Within HSE06 ΔSCF on r2SCAN geometries, an In atom (with a share of the trapped electrons; neighbours O at 2.14, 2.16, 2.28 and 2.60 Å; nearest metal In at 2.84 Å; 4.36 Å from the defect) at interstitial H (charge -1; as a hydroxyl; nearest metals Ga at 2.4 Å, In at 2.5 Å, In at 2.6 Å, Zn at 2.7 Å and In at 3.0 Å) in amorphous indium gallium zinc oxide with an atomic ratio of In:Ga:Zn = 2:1:1 (remark: not checked against measurements; a learned potential made the glass; it may ionize in a larger cell; metals trap two of the electrons, and in HSE06 such forms are almost never as stable as charge +1; without the cell's charged background, about 0.2 eV higher per unit of positive charge) is found to have a core-level In 3d binding-energy shift (relative to its element's mean in the defect-free film) of -0.31 eV.
An In atom (neighbours O at 2.10, 2.15, 2.21, 2.26 and 2.29 Å; H at 1.85 Å; nearest metal In at 3.07 Å; 1.85 Å from the defect) at interstitial H (charge -1; as H on metal; nearest metals In at 1.8 Å, In at 1.9 Å, In at 2.6 Å, Zn at 3.2 Å and In at 3.6 Å) in InGaZnO4 (amorphous, quench rate = 270 K/ps) was studied in HSE06 ΔSCF on r2SCAN geometries (remark: not checked against measurements; a learned potential made the glass; usually not the lowest form at this charge; without the cell's charged background, about 0.2 eV higher per unit of positive charge), where its core-level In 3d binding-energy shift (relative to its element's mean in the defect-free film) equals 0.21 eV.
Within LAK ΔSCF on r2SCAN geometries, an In atom (with a share of the trapped electrons; neighbours O at 2.16, 2.18, 2.19 and 2.38 Å; nearest metal In at 2.86 Å; 2.07 Å from the defect) at an O vacancy holding one H (charge -1; as H on metal; the missing O was bonded to 1 In, 1 Ga and 2 Zn; nearest metals In at 1.7 Å, In at 2.1 Å, Zn at 2.2 Å, Ga at 2.7 Å and Zn at 3.2 Å) in amorphous indium gallium zinc oxide with an atomic ratio of In:Ga:Zn = 1:1:2 (remark: not checked against measurements; a learned potential made the glass; metals trap two of the electrons, and in HSE06 such forms are almost never as stable as charge +1; includes a lasting rearrangement of the glass; without the cell's charged background, about 0.2 eV higher per unit of positive charge) is found to have a core-level In 3d binding-energy shift (relative to its element's mean in the defect-free film) of -0.36 eV.
Within r2SCAN ΔSCF, an In atom (neighbours O at 2.02, 2.04, 2.08 and 2.14 Å; nearest metal In at 3.33 Å; 2.19 Å from the defect) at an O vacancy (charge +2; the missing O was bonded to 4 In; nearest metals In at 2.1 Å, In at 2.2 Å, In at 2.9 Å, In at 3.0 Å and In at 3.9 Å) in amorphous In2O3 (remark: not checked against measurements; a learned potential made the glass; without the cell's charged background, about 0.2 eV higher per unit of positive charge) is found to have a core-level In 3d binding-energy shift (relative to its element's mean in the defect-free film) of 0.36 eV.
An In atom (neighbours O at 2.06, 2.08, 2.14, 2.18 and 2.28 Å; nearest metal In at 3.22 Å; 2.65 Å from the defect) at interstitial H (charge +1; as a hydroxyl; nearest metals Ga at 2.5 Å, Zn at 2.6 Å, In at 2.7 Å, In at 2.9 Å and In at 3.1 Å) in amorphous indium gallium zinc oxide with an atomic ratio of In:Ga:Zn = 3:1:1 was studied in r2SCAN ΔSCF (remark: not checked against measurements; a learned potential made the glass; without the cell's charged background, about 0.2 eV higher per unit of positive charge), where its core-level In 3d binding-energy shift (relative to its element's mean in the defect-free film) equals 0.44 eV.
An In atom (neighbours O at 2.10, 2.19, 2.22, 2.27 and 2.28 Å; H at 1.89 Å; nearest metal In at 3.24 Å; 1.89 Å from the defect) at an O vacancy holding two H (charge 0; as two H on metals; the missing O was bonded to 2 In and 2 Zn; nearest metals In at 2.2 Å, In at 2.2 Å, Zn at 2.6 Å, Zn at 3.1 Å and In at 3.7 Å) in amorphous In-Ga-Zn oxide (In:Ga:Zn = 2:1:2) was studied in r2SCAN ΔSCF (remark: not checked against measurements; a learned potential made the glass), where its core-level In 3d binding-energy shift (relative to its element's mean in the defect-free film) equals -0.08 eV.